Computed values

When Ru on Hf's site in monoclinic HfO2 (P21/c) (net spin 2 μB at charge 0 and 1 μB at charge -1) is calculated with r2SCAN (remark: the host also self-traps holes; such barriers missed their lab check, and real ones can be far lower), the nonradiative hole capture barrier in the Marcus approximation, charge state -1 before capture is 0.68 eV.